Simulation summary

At the DFT (LDA) level, AlGa$_{3}$N$_{3}$P (space group P3m1) (remark: doubtful: it includes the strain energy of another functional's geometry) shows a ΔE$_{f}$ of -0.55 eV/atom. At the DFT (r2SCAN) level, zinc ruthenium boride (ZnRu$_{2}$B$_{2}$) (space group P4/mbm) shows a calculated band gap of 0.00 eV. According to hybrid DFT (HSE06), Cu2Al2SeTe3 (space group C2) has a calculated band gap of 2.06 eV. At the HSE12 level, SrMgGa2Al (space group I-4m2) shows a DOS within ~0.2 eV of E$_{F}$ of 0.204 states/eV per atom. According to DFT (r2SCAN), Cd$_{3}$Mg$_{3}$Se$_{5}$Te (space group P3m1) (-2.4% uniaxial strain along [0001]) has a strain energy of 2.807 meV atom⁻¹ and a uniaxial stress (+ tensile, − compressive) of -1.272 GPa. At the PET-MAD-S 1.6 (machine-learned potential) level, intermetallic ScCu$_{4}$Cd (space group F$\bar{4}$3m) (+1.2% biaxial strain in the (110) plane) shows a lowest optical-branch frequency at the BZ center (negative for an imaginary mode) of 114.5 cm⁻¹. According to DFT (LDA), silver tetracyanoborate (AgBC$_{4}$N$_{4}$) (space group P$\bar{4}$3m) (+2.25% uniaxial strain along [111], other dimensions held) has a strain energy of 1.681 meV atom⁻¹ and a uniaxial stress (+ tensile, − compressive) of 1.349 GPa. According to sX-LDA, gadolinium scandium carbide (Gd$_{3}$ScC) (space group Pm$\bar{3}$m) has a largest local magnetic moment (spin contribution) of 7.230 Bohr magnetons. According to HSE06+D3(BJ), Ga$_{5}$InTe$_{3}$Se$_{3}$ (space group Cm) (-1% uniaxial strain along [010]) has a calculated smallest direct gap of 1.681 eV, a strain energy of 0.630 meV atom⁻¹ and a uniaxial stress (+ tensile, − compressive) of -0.762 GPa. At the DFT (PBEsol) level, HfAg$_{2}$LiNaS$_{4}$ (space group P$\bar{4}$2m) (-2% biaxial strain in the (001) plane) shows a strain energy of 5.007 meV atom⁻¹ and an average in-plane stress (tensile positive) of -1.714 GPa. At the hybrid DFT (HSE06) level, potassium sodium phosphide (K$_{2}$NaP) (space group F$\bar{4}$3m) shows a calculated smallest direct gap of 1.660 eV. According to DFT (r2SCAN), CuGaTeSe (space group Cc) has a ΔE$_{f}$ of -0.45 eV/atom.